DFT results

| Compound | Space group | observed | Theory | Result |
|---|---|---|---|---|
| FeNi2 | I4_1/amd | FeNi2 (awaruite, Pm-3m): density 8.1 g/cm³ (natural mineral, specific gravity, minor Co, S and SiO2) | DFT (r2SCAN) | density 8.73 g/cm³ |
| Tm10Mn13C18 | I-43m | - | DFT (r2SCAN) | mean Bader effective charge Q_B of Tm 1.82 e; mean Bader effective charge Q_B of Mn 0.58 e; mean Bader effective charge Q_B of C -1.43 e |